Bi2AuSe2 (space group P21/m) was studied in r2SCAN+rVV10, where its shear elastic modulus equals 13.8 GPa, its Young's modulus (Y) equals 37.1 GPa, its Poisson ratio equals 0.34, its theoretical density equals 9.21 g/cm3, its K equals 36.7 GPa and its universal anisotropy factor AU equals 1.5.
Within r2SCAN+rVV10, dehydroxylated pyrophyllite (Al2Si4O11) (space group P-1) is found to have a shear elastic modulus of 38.0 GPa, a Young's modulus (Y) of 93.3 GPa, a Poisson ratio of 0.23, a theoretical density of 2.62 g/cm3, a K of 42.7 GPa and a universal anisotropy factor AU of 4.1.
Within r2SCAN, SrMg2GaGe (strontium magnesium gallium germanide) (space group I4mm, no. 107) is found to have a shear elastic modulus of 40.1 GPa, a Young's modulus (Y) of 94.4 GPa, a Poisson ratio of 0.18, a theoretical density of 3.93 g/cm3, a K of 48.8 GPa and a universal anisotropy factor AU of 0.11.
Within r2SCAN, NaZrS2 (sodium zirconium sulfide) (space group R-3m, no. 166) is found to have a shear elastic modulus of 41.5 GPa, a Young's modulus (Y) of 103 GPa, a Poisson ratio of 0.24, a theoretical density of 3.74 g/cm3, a K of 64.3 GPa and a universal anisotropy factor AU of 0.65.